am-HfO2 with a surface OH concentration of 6.7 per nm², surface O atom (bonded to Hf, and to Mo of the adsorbate; 0.8 Å below the adsorbate-free surface's top heavy atom) beside intact adsorbed MoF6, coverage 0.84 per nm²; HSE06 ΔSCF on r²SCAN+rVV10 geometries (remark: its lab check passed, but had no case like this; one small patch, and a learned potential made the glass; partly dissociated, with a bond stretched by over 18%; a bond of the surface opens; less sure, as electrons probably drifted into a level that the hole pulls down); core-level O 1s binding energy (from the vacuum level of the adsorbate-free surface, calibrated to one measured line): 536.35 eV; core-level O 1s binding-energy shift (relative to the substrate's own line): 2.00 eV
amorphous Al2O3 on (-201) β-Ga2O3, mean line of the regular O atoms inside the amorphous Al2O3 in a stack; PBEsol ΔSCF on HSE06 geometries (remark: one small model of the interface; the glass has partly ordered; includes this model's interface dipole); core-level O 1s binding energy (from the valence band maximum of β-Ga2O3, calibrated to one measured line): 528.99 eV
amorphous InGaZnO4 with 6.9 OH per nm², surface O atom (bonded to H and In, and to Al of the adsorbate; donating an H bond to O; 0.1 Å above the adsorbate-free surface's top heavy atom) beside the adsorbed product of the step O-AlCl2* + H2O → O-AlCl(OH)* + HCl (earlier: AlCl3 monomer binds at O-H and loses Cl as HCl), coverage 0.86 per nm²; r²SCAN ΔSCF on r²SCAN+rVV10 geometries (remark: its lab check passed, but had no case like this; one small patch, and a learned potential made the glass; the surface is metastable, as it has a lower form; the product may have lower forms); core-level O 1s binding energy (from the vacuum level of the adsorbate-free surface, calibrated to one measured line): 536.43 eV; core-level O 1s binding-energy shift (relative to the substrate's own line): 1.88 eV; initial-state part of the O 1s shift (relative to the substrate's own line): 0.53 eV; final-state (screening) part of the O 1s shift (relative to the substrate's own line): 1.35 eV
hydroxylated α-cristobalite SiO2(101) (single silanols, 4.9 OH/nm²), surface O atom (bonded to Si, and to Hf of the adsorbate; 0.4 Å below the adsorbate-free surface's top heavy atom) beside the adsorbed product of the step O-HfCl3* + iPrOH → O-HfCl2(OiPr)* + HCl (earlier: HfCl4 binds at O-H and loses Cl as HCl), coverage 0.61 per nm²; HSE06 ΔSCF on r²SCAN+rVV10 geometries (remark: its lab check passed, but had no case like this; the product may have lower forms); core-level O 1s binding energy (from the vacuum level of the adsorbate-free surface, calibrated to one measured line): 537.02 eV; core-level O 1s binding-energy shift (relative to the substrate's own line): -0.93 eV
clean (110) surface of molybdenum, O atom (bonded to C; one of 3 alike) of intact adsorbed Mo(CO)6, coverage 0.89 per nm²; PBEsol ΔSCF on r²SCAN+rVV10 geometries (remark: its lab check passed, but had no case like this; partly dissociated, with a bond stretched by over 18%; a charge-transfer final state, so the main line may lie higher); core-level O 1s binding energy (from the Fermi level, calibrated to one measured line): 532.63 eV
pristine (-111) facet of m-ZrO2, surface O atom (bonded to 2 Zr, and to Si of the adsorbate; 0.1 Å above the adsorbate-free surface's top heavy atom) beside reacted SiMe3Cl (split into C3H9Si (on O) and Cl (on Zr)), coverage 0.75 per nm²; r²SCAN ΔSCF on r²SCAN+rVV10 geometries (remark: its lab check passed, but had no case like this; other products may be lower); core-level O 1s binding energy (from the vacuum level of the adsorbate-free surface, calibrated to one measured line): 535.93 eV; core-level O 1s binding-energy shift (relative to the substrate's own line): 0.78 eV; initial-state part of the O 1s shift (relative to the substrate's own line): 0.06 eV; final-state (screening) part of the O 1s shift (relative to the substrate's own line): 0.72 eV
hydroxylated α-Al2O3(0001), with 15.3 bridging OH per nm², surface O atom (bonded to H and 2 Al, and to Ti of the adsorbate; 0.1 Å above the adsorbate-free surface's top heavy atom; one of 2 alike) beside the adsorbed product of the step O-H* + Ti(OiPr)4 → O-Ti(OiPr)3* + iPrOH, coverage 0.73 per nm²; PBEsol ΔSCF on r²SCAN+rVV10 geometries (remark: its lab check passed, but had no case like this; the product may have lower forms); core-level O 1s binding energy (from the vacuum level of the adsorbate-free surface, calibrated to one measured line): 535.99 eV; core-level O 1s binding-energy shift (relative to the substrate's own line): 1.65 eV
clean (111) surface of copper, O atom (in C3H9GeO3; bonded to C and Ge, and to Cu of the surface; one of 2 alike) of reacted Ge(OMe)4 (split into C3H9GeO3 (on Cu) and CH3O (on Cu)), coverage 1.14 per nm²; PBEsol ΔSCF on r²SCAN+rVV10 geometries (remark: its lab check passed, but had no case like this; other products may be lower); core-level O 1s binding energy (from the Fermi level, calibrated to one measured line): 531.47 eV
p(2×2) asymmetric-dimer reconstruction of clean Si(100), O atom (in OH; bonded to H, and to Si of the surface) of reacted SiMe3(OH) (split into C3H9Si (on Si) and OH (on Si)), coverage 0.85 per nm²; PBEsol ΔSCF on r²SCAN+rVV10 geometries (remark: its lab check passed, but had no case like this; other products may be lower); core-level O 1s binding energy (from the vacuum level of the adsorbate-free surface, calibrated to one measured line): 536.99 eV
clean (111) surface of platinum, O atom (in O3Ru; bonded to Ru, and to Pt of the surface; one of 2 alike) of the adsorbed product of the step RuO4 → RuO3* + O*, coverage 0.94 per nm²; r²SCAN ΔSCF on r²SCAN+rVV10 geometries (remark: its lab check passed, but had no case like this; the program warned about the relaxation's electronic state; the product may have lower forms); core-level O 1s binding energy (from the Fermi level, calibrated to one measured line): 529.76 eV
stack of ZrO2 (monoclinic, (010) orientation) between TiN(001) electrodes with its oxygen content raised by 5.5 atoms/nm², O atom (bonded to 3 Ti at 1.88 to 2.05 Å; bonded to the added Ti; 1.8 Å into the monoclinic ZrO2(010) from the electrode's outer plane) at Ti on Zr's site (3.0 Å into the monoclinic ZrO2(010) from the electrode's outer plane) in a stack; LAK ΔSCF on r²SCAN geometries (remark: atoms' shifts narrowly missed their lab check; one small model of the interface; the oxide's binding energies are probably too high); core-level O 1s binding energy (from the Fermi level, calibrated to one measured line): 529.89 eV
W(001)/Hf0.5Zr0.5O2 (orthorhombic)/W(001) + 6.0 O/nm², O atom (bonded to 1 W at 1.85 Å and 1 Hf at 1.96 Å with an angle of 126°; 1.5 Å into the orthorhombic Hf0.5Zr0.5O2 from the electrode's outer plane that the polarization points away from) in a stack; PBEsol ΔSCF on r²SCAN geometries (remark: atoms' shifts narrowly missed their lab check; one small model of the interface; the stack has a lower, rebuilt form; the oxide's binding energies are probably too high); core-level O 1s binding energy (from the Fermi level, calibrated to one measured line): 530.30 eV